{"compound": "ecandrewsite (ZnTiO3)", "method": "r2SCAN with the gap of HSE06, with independent particles", "k_film(532 nm)": 0.00, "532 nm refractive index (RI) of the film": 2.28}
{"compound": "KNa2BN2", "space_group": "I4/mmm", "method": "r2SCAN with the gap of HSE06, with independent particles", "k_film(532 nm)": 0.00, "532 nm refractive index (RI) of the film": 1.80}
{"compound": "double perovskite Ca3TeO6", "method": "r2SCAN with the gap of HSE06, with independent particles", "k_film(532 nm)": 0.00, "532 nm refractive index (RI) of the film": 1.85}
{"compound": "bismuth scandium oxide BiScO3", "space_group": "R3c", "method": "r2SCAN with the gap of HSE06, with independent particles", "k_film(532 nm)": 0.00, "532 nm refractive index (RI) of the film": 2.38}